Computed values

PBEsol+DMFT gives the LaRhNiP₂(100) surface (P4/nmm) (film thickness 6.1 Å) a largest lasting moment of a d shell in the paramagnet of 0.066 μB, a largest instantaneous moment of a d shell of 1.213 μB and a mass enhancement of the quasiparticles of 1.109. EV93 gives a neutral missing iodine atom (site 2 of 3) in N₂H₃I₃ (P2₁/m) (supercell of 32 atoms) a net spin moment of the cell of 1 μB and a largest spin moment on one atom of 0.430 μB. vdW-DF2 gives the MgCuP(112̄0) surface (P6₃mc) (film thickness 7.9 Å) (remark: doubtful: it includes the strain energy of another functional's geometry) a surface energy of 0.35 J/m2. DFT-LDA predicts that a neutral W vacancy (site 3 of 3) in W3MoS5Te3 (Cm) (24-atom cell) has a calculated gap between filled and empty levels of 0.134 eV. r2SCAN+D3(BJ) predicts that La₂HFCl₄ (C2/m) has a formation energy of -2.77 eV/atom. HSE predicts that a vanadium atom occupying a molybdenum lattice site (site 1 of 8) in Ta₃WMo₈ (P1) (1/16 substitution) has a density of states within about 0.4 eV of the Fermi level of 0.380 states/eV per atom. r2SCAN+D3(BJ) predicts that bridgmanite (magnesium metasilicate) (Pnma) has a calculated widest gap near the Fermi level of 7.039 eV and a calculated gap between filled and empty levels of 7.039 eV. Experimentally, MgSiO3 (enstatite, Pbca) has a band gap of 8.8 eV (300 K, normal-incidence specular reflectance). SevenNet-l3i5 (machine-learned potential) predicts that a manganese atom occupying a ruthenium lattice site (site 2 of 2) in NbRu₃ (I4/mmm) (1/24 substitution) has a substitution energy of -0.26 eV. HSE predicts that the CaPt₆B₂(101̄1) surface (P6/mmm) (film thickness 7.2 Å) (remark: doubtful: it includes the strain energy of another functional's geometry) has a surface energy of 1.74 J/m2. PET-OMAD-S (machine-learned potential) gives RbCdBiBrCl₅ (P1) a bulk modulus of 13 GPa. r2SCAN-L gives SrMnP (P4/nmm) a density of states within about 0.4 eV of the Fermi level of 0.575 states/eV per atom, a spin polarisation near the Fermi level of -24.92 % and a largest spin moment on one atom of 1.939 μB. GGA-PBEsol gives Re substituting for Co in Co2B (I4/mcm) (1 in 16) a density of states within about 0.4 eV of the Fermi level of 1.011 states/eV per atom, a spin polarisation near the Fermi level of -39.81 %, a net spin moment of the cell of 11.9 μB and a largest spin moment on one atom of 1.320 μB.